Computed values

* hexagonal ZrSc2S3 [P63/mmc], V_S^{0} defect (next to 3 Sc and 3 Zr), 36-atom cell, chemical potentials of the pure elements: hybrid DFT (HSE06) (remark: doubtful: it includes the strain energy of another functional's geometry) E_f 3.71 eV
* rhombohedral AlPd2Ba [R-3m], Pd_Al^{0} defect, 52-atom cell, chemical potentials of the pure elements: PET-OMat-S (machine-learned potential) E_f 0.86 eV
* rhombohedral Ni2PdCa [R-3m], V_Ni^{0} defect, 36-atom cell, chemical potentials of the pure elements: MACE-MPA-0 (machine-learned potential) E_f 1.03 eV
* Ta5GaB2 [Fmmm], neutral Ga-on-Ta antisite (3-fold site), 32-atom cell, from the pure elements: DFT-PBEsol E_f 2.31 eV
* monoclinic Al6CuTi7 [P2/m], V_Al^{0} defect (site 3 of 3), 28-atom cell, chemical potentials of the pure elements: r2SCAN+rVV10 (remark: doubtful: it includes the strain energy of another functional's geometry) E_f 3.01 eV
* Mg5Zn [R32], neutral Zn vacancy, 48-atom cell, Zn-rich: PET-MAD-S 1.6 (machine-learned potential) E_f 0.89 eV
* Cs2ReFBr5 [I4mm], neutral Br vacancy (site 1 of 2), 36-atom cell, from the pure elements: DFT-PBEsol (remark: not the ground state) E_f 2.90 eV
* triclinic Al3Au8La3 [P-1], V_Au^{0} defect (site 4 of 4), 28-atom cell, chemical potentials of the pure elements: PET-MAD-S 1.6 (machine-learned potential) E_f 1.32 eV
* hexagonal Ta4B3Sn [P63/mmc], V_Ta^{0} defect (6-fold site), 48-atom cell, chemical potentials of the pure elements: TM (remark: doubtful: it includes the strain energy of another functional's geometry) E_f 7.91 eV
* Sr2IrGe [Amm2], neutral Ir interstitial, 32-atom cell, from the pure elements: DFT (r2SCAN) (remark: doubtful: it includes the strain energy of another functional's geometry) E_f 1.49 eV
* HfCoIn5 [P4/mmm], neutral Co-on-In antisite (12-fold site), 28-atom cell, from the pure elements: hybrid DFT (HSE06) (remark: doubtful: it includes the strain energy of another functional's geometry) E_f -1.17 eV
* tetragonal Ga2CoIr2FeHf2 [P-4m2], V_Co^{0} defect, 32-atom cell, chemical potentials of the pure elements: DFT (r2SCAN) (remark: doubtful: the run may have ended in a false, metastable or unconverged electronic or spin state) E_f 0.57 eV
* monoclinic Ga2SSe2 [Cm], V_S^{0} defect, 30-atom cell, chemical potentials of the pure elements: hybrid DFT (HSE06) (remark: doubtful: it includes the strain energy of another functional's geometry) E_f 3.20 eV
* triclinic Mo2TiZr3N6 [P-1], V_N^{0} defect (next to 1 Mo, 2 Ti and 3 Zr), 36-atom cell, chemical potentials of the pure elements: hybrid DFT (HSE06) (remark: doubtful: it includes the strain energy of another functional's geometry) E_f 3.46 eV
* monoclinic AgPt3 [C2/m], O_i^{0} defect, Ag-rich environment, 36 atoms per supercell: MACE-MPA-0 (machine-learned potential) E_f 1.06 eV
* RhPdIn2 [P4/mmm], neutral Pd-on-In antisite, 32-atom cell, from the pure elements: hybrid DFT (HSE06) (remark: doubtful: it includes the strain energy of another functional's geometry) E_f 0.21 eV
* monoclinic HPbSeBr [C2/m], Se_Pb^{0} defect, 24-atom cell, chemical potentials of the pure elements: DFT (LDA) (remark: doubtful: it includes the strain energy of another functional's geometry) E_f 1.58 eV
* Ga6P2As3Sb [Pmm2], neutral P vacancy, 24-atom cell, from the pure elements: DFT (r2SCAN) E_f 3.49 eV
* Zr8C4O [P-4m2], neutral C vacancy (site 3 of 3), 26-atom cell, from the pure elements: hybrid DFT (HSE06) (remark: doubtful: it includes the strain energy of another functional's geometry) E_f 2.75 eV
* cubic Laves phase Ir2Sc, Ir_Sc^{0} defect, Ir-rich environment, 24 atoms per supercell: DFT (r2SCAN) E_f 1.36 eV
* orthorhombic La2BaO4 [Cmcm], La_Ba^{0} defect, 28-atom cell, chemical potentials of the pure elements: r2SCAN+D3(BJ) E_f -0.10 eV
* Rb2Zn2OS2 [C2/m], neutral Rb vacancy, 28-atom cell, from the pure elements: DFT (r2SCAN) E_f 3.63 eV
* monoclinic Ga3In5Se8 [Pm], V_Se^{0} defect (site 8 of 8), 32-atom cell, chemical potentials of the pure elements: TM (remark: doubtful: it includes the strain energy of another functional's geometry) E_f 2.25 eV
* double perovskite cesium sodium iron chloride [Fm-3m], Cs_i^{0} defect, 30-atom cell, chemical potentials of the pure elements: hybrid DFT (HSE06) (remark: doubtful: it includes the strain energy of another functional's geometry) E_f 0.00 eV
* trigonal Al2Mo3Nb3C4 [P3m1], V_Mo^{0} defect (site 1 of 3), 48-atom cell, chemical potentials of the pure elements: SevenNet-0 (machine-learned potential) E_f 1.65 eV
* hexagonal Ni2La2AsP [P-6m2], V_Ni^{0} defect (next to 3 P), 24-atom cell, chemical potentials of the pure elements: DFT-PBEsol E_f 1.00 eV
* CdHg6Te7 [P1], neutral Hg interstitial, 28-atom cell, from the pure elements: AM05 (remark: doubtful: it includes the strain energy of another functional's geometry) E_f 1.53 eV
* cubic CdMg3Se4 [P-43m], Cd_Mg^{0} defect, 32-atom cell, chemical potentials of the pure elements: DFT (r2SCAN) E_f 1.42 eV
* trigonal potassium indium tungstate (KInW2O8) [P-3m1], K_i^{0} defect, 36-atom cell, chemical potentials of the pure elements: hybrid DFT (HSE06) (remark: doubtful: it includes the strain energy of another functional's geometry) E_f 0.50 eV
* Sr3GaO [Pm-3m], neutral Ga vacancy, 40-atom cell, from the pure elements: DFT (r2SCAN) (remark: doubtful) E_f 1.34 eV
* tetragonal Ni2PtRh5 [I4/mmm], O_i^{0} defect, 32-atom cell, chemical potentials of the pure elements: DFT (r2SCAN) E_f 1.13 eV
* rhombohedral Cd2SSe [R3m], Se_S^{0} defect (site 1 of 4), 48-atom cell, chemical potentials of the pure elements: DFT (LDA) (remark: doubtful: it includes the strain energy of another functional's geometry) E_f 0.12 eV